Simulation summary

compound; system; functional; remark; result
hydroxylated β-Ga2O3(010), with 5.8 terminal OH and 5.8 bridging OH per nm²; reaction O-H* + In(NMe2)3 → O-In(NMe2)2* + HNMe2 (first ligand exchange), 1.37 nm² cell; RPBE//r2SCAN+rVV10; not checked against measurements; "overall reaction energy, from separated reactants to separated products -0.62 eV; energy of reaction from isolated reactants to isolated products, at the best site identified -1.09 eV; E_rxn with the gaseous product still adsorbed, relative to the separated reactants -0.24 eV; desorption energy of the gas-phase product -0.39 eV"
reaction Al(CH3CH(CH2)CH3)I* → Al(CH3CH(CH2)CH3)* + I* on Al/Cu-terminated θ-CuAl2(101); -; RPBE//rev-vdW-DF2; this method puts whole depositions too far uphill; reaction energy relative to isolated adsorbed species, without coadsorbate interactions -0.24 eV
β-PbF₂ (111) facet; ligand transfer F* + AlCl(CH3)2 → Cl* + AlF(CH3)2, which hands Cl to a top Pb atom (originally bonded to 7 F), 1.35 nm² supercell; HSE06-D3(BJ)//r2SCAN+rVV10; "not checked against measurements; may include a rearrangement of the surface"; net reaction energy including product desorption, relative to the separated reactants -0.41 eV
α-cristobalite SiO2(101) with 4.9 single silanols per nm²; "reaction Y-O-H* + ZrCl4 → Y-O-ZrCl3* + HCl (next cycle's ligand exchange; following O-H* + YCp3 → O-Y(C5H5)2* + CpH and then O-Y(C5H5)2* + H2O → O-Y(C5H5)(OH)* + CpH and then O-Y(C5H5)(OH)* + H2O → O-Y(OH)2* + CpH; the grafted Y is bonded to three O and one OH of the surface), 1.63 nm² cell"; HSE06-D3(BJ)//r2SCAN+rVV10 with a ωB97M-V cluster correction; "not checked against measurements; a surface group had already gained or lost an atom, unlike in the equation; the starting fragment isn't quite the equation's"; "energy of the separated products relative to the separated reactants -0.91 eV; net energy change for adsorption plus surface reaction, starting from separated reactants and excluding product desorption -1.44 eV; E_des of the gas-phase product 0.53 eV"
reaction CCHCHCHCC* + O* → CCCHCHCC* + OH* on the Rh(100) surface; -; rev-vdW-DF2; not checked against measurements; reaction energy relative to isolated adsorbed species, without coadsorbate interactions -0.18 eV
non-crystalline MgAl₂O₄; reaction Al-O + HF → Al-F + H-O of one molecule with one Al-O bond, single site chosen for a low-energy product: bond length 1.75 Å, Al under attack bound to 4 O, departing O bound to 2 Al and 1 Mg with angles of 96° and 132° to that bond; r2SCAN on r2SCAN+rVV10 geometries; "the same calculation in r2SCAN+rVV10 missed its lab check on reaction energies; a learned potential made the glass; other bonds change too; the search is unsure in glasses with a metal; the molecule falls apart with no barrier; the attacked bond doesn't fully break; includes a lasting rearrangement of the glass"; reaction energy ΔE referenced to the isolated molecule and the bare glass, negative if favorable -2.01 eV
dissociation step *CCHCHCHCC → *CCHCHCHC + *C on the (111) facet of Pt; -; optB88-vdW//rev-vdW-DF2; not checked against measurements; reaction energy relative to isolated adsorbed species, without coadsorbate interactions -0.35 eV
the reaction CH3CNHCH3* → CH3CNHCH2* + H* on Co/Si-terminated CoSi2(110); -; rev-vdW-DF2; not checked against measurements; reaction energy relative to isolated adsorbed species, without coadsorbate interactions -0.03 eV
otherwise H-covered diamond(111); reaction CH3* + H* → CH4(g) (recombinative desorption) at two neighbouring top atoms (C-CH3 and C-H), 0.88 nm² cell; r2SCAN+rVV10; "not checked against measurements; a structure isn't fully relaxed"; "ΔE to the adsorbed products (before desorption) 3.00 eV; E_des of the gas-phase product 0.14 eV"
reaction Al(C2H5)(Cp)* → Al(C2H5)* + (Cp)* on Al-terminated NiAl(100); -; r2SCAN+rVV10//rev-vdW-DF2; "this method puts whole depositions too far uphill; an adsorbate's ring lies on the surface, and has nearly left its metal"; reaction energy relative to isolated adsorbed species, without coadsorbate interactions -1.25 eV
PSG with a 1:8 P:Si atomic ratio (modeled as Si₃₂P₄O₇₄); reaction P=O + H2 → P(H)-OH of one molecule with one P=O bond, for one 1.45 Å bond taken as typical, with the attacked P fourfold coordinated by O at 1.45, 1.57, 1.57 and 1.58 Å and the doubly bonded O 1-fold coordinated by P; r2SCAN+rVV10; "this method missed its lab check on reaction energies; the glass is a bond-switching model"; reaction energy ΔE referenced to the isolated molecule and the bare glass, negative if favorable 0.77 eV
N₂H₄* → 2 NH₂* on Br-precovered Mo(321) (6.3 Br/nm²); supercell area of 1.11 nm²; optB88-vdW//rev-vdW-DF2; not checked against measurements; reaction energy relative to isolated adsorbed species, without coadsorbate interactions -2.74 eV